Computed values

| Crystal | System | Theory | Remark | Energy to detach one atom as an isolated adatom [eV] |
|---|---|---|---|---|
| a 6-atom Cu cluster on bare Si(100), with buckled dimers (p(2×2)) | lowest form found, unreacted with the surface | PBEsol | the same calculation in r2SCAN+rVV10 missed its lab check; may include a change of the surface itself; an atom lies within the surface; includes the cost of raising sunken adatoms to the surface; the intact adatom is only metastable; rests on an intact structure that is metastable against reacting with the surface; a cluster fell apart in this method | 0.55 |
| Ta_3 cluster on monolayer MoSe2 | most favorable adsorption geometry found, cluster unreacted with the surface | r2SCAN+rVV10 | this method missed its lab check; rests on an intact structure that is metastable against reacting with the surface; the program warned about an electronic state | 4.23 |
| 3-atom niobium cluster on the bare (0001) face of β-Si3N4 | most favorable adsorption geometry found, cluster unreacted with the surface | r2SCAN+rVV10 | this method missed its lab check; an atom lies within the surface; includes a change of depth between the clusters; a much lower form may have been missed; rests on an intact structure that is metastable against reacting with the surface; the surface is metastable, as it has a lower form | -0.65 |
| magnesium cluster containing 4 atoms, supported on copper(100) | most favorable adsorption geometry found, cluster unreacted with the surface | RPBE | the same calculation in r2SCAN+rVV10 missed its lab check; the program warned about an electronic state | 0.18 |